Calculations on hexagonal zinc aluminum gallium oxide (Zn4AlGaO7) in P6_3/mmc with LC-ωPBE yield a calculated band gap of 8.79 eV. With LDA, we obtain for Zn4STe3 in P-43m a hole mass (harmonic mean over directions) of 0.203 m_e. With SCAN+rVV10, we obtain for tetragonal ordered Ba0.8Ca0.2O in I4/m (remark: doubtful) a mean electron mass of 0.55 electron masses. With HSE06+D3(BJ), we obtain for LuTaS4 in P2/m an energy of formation of -1.60 eV per atom.